First-principles data

ligand-exchange pathway from InF₃ + BBr₃ to InBrF₂ + BBr₂F in the gas phase by collision theory for hard spheres 5 Å across (remark: not checked against measurements; no saddle was found, and the real rate may be far lower) → log10 of an upper bound on the rate constant in cm³ molecule⁻¹ s⁻¹ (100 °C, high-pressure limit) -9.7, log10 of an upper bound on the rate constant in cm³ molecule⁻¹ s⁻¹ (200 °C, high-pressure limit) -9.6, log10 of an upper bound on the rate constant in cm³ molecule⁻¹ s⁻¹ (300 °C, high-pressure limit) -9.6, log10 of an upper bound on the rate constant in cm³ molecule⁻¹ s⁻¹ (400 °C, high-pressure limit) -9.5
alpha-quartz SiO2 (space group P3221), Mg on Si's site next to Mg on Si's site, charge -1, spin 1/2, about C1 symmetry, nucleus: O with 1 O at 1.32 Å and 1 Si at 1.70 Å, 1.32 Å from the atom with the most spin by DD-PBE0 on HSE06 geometries → isotropic ¹⁷O hyperfine coupling a -36.9 MHz, axial ¹⁷O hyperfine coupling b (A∥ = a + 2b) -47.1 MHz, quadrupole coupling eQVzz/h of ¹⁷O -14.3 MHz, net spin on the atom (in its Voronoi cell) 0.235 electrons
4H-SiC (space group P63mc), Mg on Si's site next to interstitial C, on the quasi-cubic site of Si, net spin 1 μB at charge +1 and 0 μB at charge 0, in a metastable form at charge +1 by r²SCAN (remark: one charge would lose its carrier to a band) → mass-weighted displacement ΔQ between the charge states (+1/0) 0.67 amu^½ Å, largest displacement of an atom between the charge states (+1/0) 0.09 Å
HfO₂ (space group #29), manganese interstitial (Mnᵢ) by HSE (remark: a lower state may be missing; less sure for a partly filled d or f shell; the host's gap may be too narrow; this method missed its lab check) → transition level above valence band (-1/-2) 5.55 eV, transition level below conduction band (-1/-2) 0.54 eV, transition level above valence band (-2/-3) 5.79 eV, transition level below conduction band (-2/-3) 0.31 eV
hexagonal BN, pair made of an oxygen atom occupying a nitrogen lattice site and antisite nitrogen on the boron sublattice (O_{N}–N_{B}), at the measured lattice, charge -1, Cs symmetry, atom: the defect's O, with 2 B as neighbours by r²SCAN → single-atom (Einstein) wavenumber (stiffest axis, with all other atoms held) 934 cm-1, single-atom (Einstein) wavenumber (middle axis, with all other atoms held) 677 cm-1, single-atom (Einstein) wavenumber (softest axis, with all other atoms held) 365 cm-1
a-InGaO (In:Ga = 2:1), O atom (bonded to 2 In and 1 Ga; 2.98 Å from the defect) at an O vacancy holding two H (charge 0; as two H on metals; the missing O was bonded to 4 In; nearest metals In at 2.2 Å, In at 2.2 Å, In at 2.3 Å, In at 2.4 Å and Ga at 3.7 Å) by r²SCAN (remark: such values missed their lab check; a learned potential made the glass; the sign means little, as η is near 1) → quadrupole coupling C_Q of ¹⁷O 4.30 MHz, field-gradient asymmetry η 0.92
the gas-phase insertion PtCl2(CO)2 + GeH2 → Pt(GeH2Cl)Cl(CO)2 by ωB97X-D3(BJ) → Pt-Cl distance (broken bond, in the product) 3.82 Å, Pt-Cl Mayer bond order (broken bond, in the product) 0.00, Pt-Ge distance (new bond in the product) 2.42 Å, Pt-Ge Mayer bond order (new bond in the product) 0.77, Ge-Cl distance (new bond in the product) 2.18 Å, Ge-Cl Mayer bond order (new bond in the product) 0.96
aqueous reaction of OH⁻ and N(CH₃)₄⁺ with Si(NHSiH₃)(NH₂)₂-NHSiH₃ (a model cluster for Si3N4) that breaks the Si–N bond, 3 further explicit waters, etchant at 1 mol/L, its parts already together, associative path by ωB97M-V/SMD//B3LYP-D4 (remark: this method missed its lab check; ωB97M-V's Si-N barriers are far below those from measured etch rates) → Gibbs energy barrier at 25 °C (largest rise from the reactants or any minimum reached first) 54.1 kJ/mol, log10 of the Eyring rate per bond in s⁻¹ (25 °C, 1 mol/L of preassociated etchant) 3.3
amorphous 1:3:6 indium-gallium-zinc oxide, O atom (bonded to 1 In, 1 Ga and 2 Zn; to 1 Ga and 2 Zn without the defect; 3.28 Å from the defect) at an O vacancy with one H 2.5 Å away (charge -1; as H on metal; the missing O was bonded to 1 Ga and 2 Zn; the metals nearest to the vacant site are Zn at 1.3 Å, Ga at 1.7 Å, Ga at 2.8 Å, Zn at 2.9 Å and Zn at 3.4 Å) by r²SCAN (remark: not checked against measurements; a learned potential made the glass; metals trap two of the electrons, and in HSE06 such forms are almost never as stable as charge +1; without the cell's charged background, about 0.2 eV higher per unit of positive charge; with the core hole its sign may differ) → initial-state O 1s binding-energy shift (relative to its element's mean in the defect-free film) 0.10 eV, initial-state O 1s binding-energy shift (relative to the same atom without the defect) 0.45 eV
coherent, periodic (110) multilayer of perovskite-phase BaTiO₃ and BaSnO₃, 3 and 1 cation planes in turn, stress-free, space group Pmm2, pseudocubic axes a ≤ b, single domain at 0 K and fixed strain by r²SCAN+rVV10 with PBEsol's Born charges and ε∞ (remark: this method missed its lab check; the cell is polar, so this may be a frozen ferroelectric's response) → mean static permittivity 90.8, static permittivity normal to the layers 66.0, static permittivity along a 126, static permittivity along b 126, static permittivity along c 21.2
gas-phase oxygen atom transfer reaction IrH(CO)₃ + N₂O → IrH(O)(CO)₃ + N₂ by ωB97X-D3(BJ) → Hirshfeld charge on the Ir in the first reactant -0.10 e, N-O distance (reacting bond in the second reactant) 1.18 Å, N-O Mayer bond order (reacting bond in the second reactant) 1.74, Hirshfeld charge on the N at the reaction site in the second reactant 0.22 e
amorphous Ta2O5 with 4.7 OH per nm², etch step *Ta + *OH + HI(g) → *Ta-I + H2O(g) (HI turning OH into H2O), at a site with one Ta that starts bonded to O at 1.86, O at 1.90, O at 1.93, O at 1.97, O at 2.16 and O at 2.17 Å, 1.27 nm² cell by rev-vdW-DF2//r²SCAN+rVV10 (remark: not checked against measurements; a better way to the gas may need less; a higher saddle may lie on the way; one patch of a glass that a learned potential made; the saddle covers only a later part of the step; the surface is metastable, as it has a lower form) → overall barrier (largest rise from any state to a later one, desorption included) 0.51 eV
non-crystalline Ga₂O₃, Ga atom (bonded to 4 O; to 5 O without the defect; 2.21 Å from the defect) at an O vacancy holding one H (charge -1; as H on metal; the missing O was bonded to 3 Ga; nearest metals Ga at 1.9 Å, Ga at 2.0 Å, Ga at 2.2 Å, Ga at 3.0 Å and Ga at 3.2 Å) by r²SCAN (remark: not checked against measurements; a learned potential made the glass; metals trap two of the electrons; without the cell's charged background, about 0.2 eV higher per unit of positive charge; with the core hole its sign may differ) → initial-state Ga 1s binding-energy shift (relative to its element's mean in the defect-free film) -0.06 eV, initial-state Ga 1s binding-energy shift (relative to the same atom without the defect) 0.58 eV
AlMo₃ (space group #223), one B atom captured by the Mo monovacancy, B next to 11 Mo and 1 Al, one Al atom moved from its own site to a site of Mo by RPBE on rescaled r²SCAN geometries (remark: not checked against measurements) → binding energy of interstitial B to the vacancy (positive if they attract, without zero-point energy) 2.87 eV, binding energy of interstitial B to the vacancy (positive if they attract, with zero-point energy from r2SCAN) 2.94 eV
hydroxylated α-Al₂O₃(0001) surface with 15.3 bridging OH groups per nm², band of the bend of OH bonded to two Al and Hf (the higher in wavenumber of 2 such; one mode per cell) at the reacting site after the step O-H* + O-Hf(OH)3* → (O)2Hf(OH)2* + H2O (earlier: HfCl4 binds at O-H and loses Cl as HCl, then H2O replaces the grafted group's Cl with OH, releasing HCl (three times)), 1.4 nm² cell by rev-vdW-DF2 (remark: not checked against measurements; the product may have lower forms) → infrared intensity (per cell, field normal to the surface) 30 km/mol
first transition state in the aqueous cleavage of the Si-N bond of Si(OSiH3)3-NHSiH3 (a cluster model of silicon oxynitride) by OH⁻ with N(CH3)4⁺, 3 further explicit waters, etchant at 1 mol/L, its parts already together, associative path; at this point: Si-O forms by ωB97M-V/SMD//B3LYP-D4 → Si-N Wiberg bond order (bond to the leaving group) 0.79, intrinsic atomic orbital charge on the central Si 1.84 e, intrinsic atomic orbital charge on the leaving N -1.17 e, Si-O Wiberg bond order (forming bond) 0.15
H/Ge(001)-(2×1), reaction GeCl4(g) + H* → GeCl3* + HCl(g) (exchange with a surface group; the two bonds swap partners) at a surface Ge atom, 2.56 nm² cell by r²SCAN+rVV10 → zero-point correction to the reaction energy (from the separated reactants to the separated products) -0.04 eV
amorphous 3:1:1 indium-gallium-zinc oxide, O atom (bonded to 1 In, 1 Ga and 2 Zn at 1.90 to 2.20 Å), defect-free, quenched sample 5 by HSE06 on r²SCAN geometries (remark: such values missed their lab check; a learned potential made the glass) → quadrupole coupling C_Q of ¹⁷O -1.49 MHz
bare W(110), C atom (in C5H5; bonded to H and 2 C, and to 2 W of the surface) of the adsorbed product of the step CoCp2 → Co(C5H5)* + C5H5*, coverage 0.88 per nm² by PBEsol ΔSCF on r²SCAN+rVV10 geometries (remark: not checked against measurements; the product may have lower forms) → core-level C 1s binding-energy shift (relative to C bonded to 4 H in gaseous CH4, after adding the adsorbate-free surface's work function) -1.51 eV
pristine Si(100) in the p(2×2) asymmetric-dimer structure, one impact of a neutral 25 eV N atom, incident along the normal, on a line that passes 1.79 Å from Si at the top and 0.84 Å from Si 1.4 Å below the top, slab at 0 K, at the moment of the greatest force on the projectile by RPBE on r²SCAN geometries (remark: not checked against measurements; one trajectory, not a mean) → potential energy (relative to the slab at rest and the projectile far away) 6.98 eV
bare tetragonal SrTiO3(001), SrO-ended, ordered monolayer of the amine C6H7N (R-NH2 → RNH2*, R = phenyl), 2.2 molecules per nm², 2 per cell by rev-vdW-DF2 (remark: this kind of calculation missed its lab check; such tilts were far too large; protons moved, so the layer isn't quite the equation's product) → mean tilt of the tails from the surface normal 72.5 degrees
gaseous GeMe3(NHtBu), name: (tert-butylamino)trimethylgermane by binary-encounter-Bethe (BEB) theory on Hartree-Fock orbitals with an ωB97M-V threshold (remark: this method missed its lab check) → peak total electron-impact ionization cross section 25.0 Å²
Mo(110) with no preadsorbed species, band of the antisymmetric deformation of CH3 bonded to Si (2 modes per cell) at the reacting site after the step SiMe3(NMe2) → SiMe3* + NMe2*, 1.1 nm² cell by r²SCAN+rVV10 (remark: such values missed their lab check in r2SCAN+rVV10; the product may have lower forms) → harmonic wavenumber (intensity-weighted mean) 1434 cm-1, harmonic wavenumber with D in place of H 1036 cm-1
GaN, pair made of a native nitrogen interstitial and a boron atom occupying a gallium lattice site (Nᵢ–B_{Ga}), charge -1, Cs symmetry, local vibrational mode: the 10th highest of 10, in a phonon gap by r²SCAN (remark: its lab check passed, but had no case like this) → harmonic wavenumber 369 cm-1, harmonic wavenumber (¹⁰B in place of ¹¹B at the defect's B) 370 cm-1, harmonic wavenumber (¹⁵N in place of ¹⁴N at the defect's N) 367 cm-1